Calculated properties

r2SCAN molecular dynamics gives the recoil ejection of Si from the surface of rearranged form of bare β-Si3N4(0001) (kick 50° from the outward normal at a random open azimuth to the Si atom, which has 3 Si-N bonds to the surface and lies 0.66 Å below the highest atom, 1.50 nm² cell at 0 K, one trajectory after a recoil of 22.33 eV, the departing fragment being the kicked atoms with any ligands that hung on them, less any that have broken away) a Δz_frag at t = 6.87 fs of 0.53 angstrom, a Δz_frag at t = 13.76 fs of 1.07 angstrom, a Δz_frag at t = 19.99 fs of 1.55 angstrom, a Δz_frag at t = 26.7 fs of 2.04 angstrom, a Δz_frag at t = 34.34 fs of 2.51 angstrom and a Δz_frag at t = 45.14 fs of 3.02 angstrom.

r2SCAN molecular dynamics gives the recoil ejection of MoO from the surface of Mo(110), with half a layer of O in threefold hollows (2×1), then modified (added F: 7.2 per nm²) (kick along the outward normal to the group MoO as a whole with ligands that it shared with its neighbours, which has 10 Mo-Mo, 1 Mo-F, 1 Mo-O and 2 O-Mo bonds to the surface and whose Mo lies 1.42 Å below the highest atom, 1.12 nm² cell at 0 K, one trajectory after a recoil of 15.35 eV, the departing fragment being the kicked atoms with any ligands that hung on them, less any that have broken away) a Δz_frag at t = 106.93 fs of 3.54 angstrom, a Δz_frag at t = 135.6 fs of 4.02 angstrom, a Δz_frag at t = 167.26 fs of 4.52 angstrom and a Δz_frag at t = 206.31 fs of 5.02 angstrom.

r2SCAN molecular dynamics gives the recoil ejection of MoO from the surface of monolayer of MoS2, then modified (S replaced by O: 2.9 per nm²) (kick along the outward normal to the group MoO as a whole with ligands that it shared with its neighbours, which has 4 Mo-S, 1 Mo-O and 2 O-Mo bonds to the surface and whose Mo lies 1.66 Å below the highest atom, 1.40 nm² cell at 0 K, one trajectory after a recoil of 19.29 eV, the departing fragment being the kicked atoms with any ligands that hung on them, less any that have broken away) a Δz_frag at t = 9.31 fs of 0.52 angstrom, a Δz_frag at t = 20.25 fs of 1.03 angstrom, a Δz_frag at t = 32.72 fs of 1.51 angstrom, a Δz_frag at t = 46.12 fs of 2.01 angstrom, a Δz_frag at t = 60.26 fs of 2.52 angstrom and a Δz_frag at t = 75.11 fs of 3.00 angstrom.